Simulation summary

## CePd2Zn3 (No. 191), Ni dopant on a Zn site (NiZn), 1-in-18 replacement
PBEsol results
a-axis length: 5.214 Å
lattice parameter c: 4.309 Å
average of the 8 shortest interatomic distances from the doping site: 2.586 Å
change in average atomic volume: -0.663 %

## Y6P5As (No. 12)
PBEsol results
remark: without LO-TO splitting
maximum zone-center phonon frequency (no LO-TO splitting): 305 cm-1

## CaAuAl (No. 129)
HSE06 results
density of electronic states g(E) within roughly 0.2 eV on either side of the Fermi level: 0.416 states/eV per atom

## W2Mo3AlN6 (No. 156), neutral Mo vacancy (VMo) (site 3 of 3), 48-atom simulation cell
r2SCAN results
mean outward relaxation of the nearest neighbours around the defect: 0.052 Å
largest atomic shift in the host crystal: 0.166 Å

## Tl3SeF (No. 11)
PET-MAD-S 1.6 (machine-learned potential) results
V/N: 29 Å³/atom

## Mn8CN (No. 225)
r2SCAN results
magnetization M: 2.8 μB per atom

## Ni2Si (No. 139)
HSEsol results
calculated electronic band gap: 0.0 eV
measured: Ni2Si (Pnma): band gap = 0 eV (metallic, no gap)

## Mg2CdSe2Te (No. 36)
r2SCAN results
mh* (harmonic average over directions): 0.537 m_e

## ZrAgAl (P31m), neutral Ag vacancy (next to 6 Al and 3 Zr), 27-atom cell, from the pure elements
HSE06 results
remark: doubtful: it includes the strain energy of another functional's geometry
E_form: 1.0 eV

## Sr3Rh2Cu (No. 167), neutral Rh vacancy (VRh), 24-atom simulation cell
MS-B86bl results
density of electronic states g(E) within roughly 0.4 eV on either side of the Fermi level: 0.564 states/eV per atom

## LaNiSi2 (R-3m), (11-20) surface, 5.9 Å film
PBEsol results
calculated electronic band gap: 0.0 eV

## Au4InSnSb2 (No. 139), Cd dopant on an Au site (CdAu) (next to 2 In, 2 Sb and 2 Sn), 1-in-16 replacement
HISS results
density of electronic states g(E) within roughly 0.4 eV on either side of the Fermi level: 0.376 states/eV per atom

## ScInS2 (No. 194), (11-20) surface plane, film 7.3 angstroms in thickness
HSE06 results
calculated minimum direct energy gap: 2.070 eV

## SrPtH4 (No. 71), neutral Cu at an interstitial site (Cu_i), 36-atom simulation cell
AM05 results
calculated largest gap near EF: 0.875 eV
calculated HOMO-LUMO energy gap ΔEHL: 0.000 eV

## Pt2Ni3B2 (No. 12)
r2SCAN results
V/N: 10 Å³/atom

## Cd8Se3Te5 (No. 156), I dopant on a Te site (ITe) (site 1 of 5), 20% I doping
PBEsol results
calculated HOMO-LUMO energy gap ΔEHL: 0.000 eV

## La3Cu (Pnma), (100) surface, 7.0 Å film
BEEF-vdW results
density of electronic states g(E) within roughly 0.2 eV on either side of the Fermi level: 1.528 states/eV per atom

## Al2SiS (No. 122), (110) surface plane, film 15.7 angstroms in thickness
LDA results
remark: doubtful: it includes the strain energy of another functional's geometry
surface formation energy: 0.9 J m-2

## Ga3AlP4 (No. 156), Pb dopant on an Al site (PbAl) (site 1 of 2), 1-in-6 replacement
r2SCAN+rVV10 results
calculated largest gap near EF: 0.695 eV
calculated HOMO-LUMO energy gap ΔEHL: 0.000 eV

## Rb2PdH4 (I4/mmm), (100) surface, 6.0 Å film
PBEsol results
EA: 1.6 eV

## CaAgTeF (P4/nmm)
PET-MAD-S 1.6+D3(BJ) (machine-learned potential) results
V/N: 21 Å³/atom

## Y2ScIrGa3Ge2 (No. 38)
HSE06 results
V/N: 19 Å³/atom

## KAgSe (No. 129), (100) surface plane, film 8.9 angstroms in thickness
TM results
EA: 2.8 eV

## Ba2Au2SnAs (P-6m2), (11-20) surface, 6.9 Å film
PBEsol results
density of electronic states g(E) within roughly 0.2 eV on either side of the Fermi level: 0.795 states/eV per atom

## HfSi2 (No. 15), Ga dopant on a Si site (GaSi) (next to 4 Hf and 4 Si), 1-in-20 replacement
HSE06 results
ΔE_sub: -0.1 eV

## Nb2S (No. 12)
r2SCAN results
a-axis length: 13.76 Å
b-axis lattice constant: 3.367 Å
lattice parameter c: 9.158 Å

## TiNbMo2N4 (No. 187), (11-20) surface plane, film 4.3 angstroms in thickness
BEEF-vdW results
remark: doubtful: it includes the strain energy of another functional's geometry
surface formation energy: 2.6 J m-2

## CuB2C8N8, free-standing 2D crystal
r2SCAN results
EA: 7.4 eV

## BaAu2Sn2 (No. 129), (100) surface plane, film 4.8 angstroms in thickness
vdW-DF3-opt2 results
remark: doubtful: it includes the strain energy of another functional's geometry
surface formation energy: 0.7 J m-2

## W2AgCuAl8 (No. 149), neutral W vacancy (VW) (next to 3 Ag and 9 Al), relative to the pure elements, supercell of 36 atoms
r2SCAN+SOC results
remark: doubtful: it includes the strain energy of another functional's geometry
E_form: 0.3 eV

## Nb10Si7 (No. 162), neutral Nb vacancy (VNb) (site 2 of 3), 34-site supercell, μ_Nb at the Nb-rich limit
PET-OMat-S (machine-learned potential) results
E_form: 2.3 eV

## Ta2NbN3 (No. 194), neutral N vacancy (VN) (next to 6 Ta), 48-atom simulation cell
PBEsol results
density of electronic states g(E) within roughly 0.4 eV on either side of the Fermi level: 0.307 states/eV per atom